Calculated properties

Crystal & Space group & Theory & Lowest Γ-point optical phonon frequency (PBEsol, negative if imaginary) [cm-1] & PBEsol wavenumber of the highest mode at q = 0 with no LO-TO correction [cm-1] & PBEsol-calculated frequency of the lowest-lying cell-doubling phonon (negative for an unstable mode) [cm-1] & Most negative imaginary-mode wavenumber calculated with the PBEsol functional (0 if none) [cm-1] & PBEsol highest phonon frequency ω$_{max}$ [cm-1] & Average phonon frequency (PBEsol) [cm-1] \\
\hline
Ca$_3$GeN & Pm-3m & PBEsol, harmonic & 117 & 344 & 43 & 0 & 416 & 196 \\